HSE06 ΔSCF on r2SCAN geometries gives the As_Te-P_Te associate in zinc-blende CdTe (F-43m, #216) (charge +2, atom: Cd with 1 P at 2.50 Å and 2 Te at 2.78 to 2.79 Å, 2.5 Å from the defect) (remark: such values missed their lab check, which had only other elements) a Cd 3d XPS chemical shift relative to the defect-free host of 0.75 eV.